Simulation summary

According to PBEsol, sinoite (disilicon dinitride oxide) (at 1.5 GPa) has a longest distance from O to its first shell of neighbours of 1.631 Å and a change in volume of -1.211 %.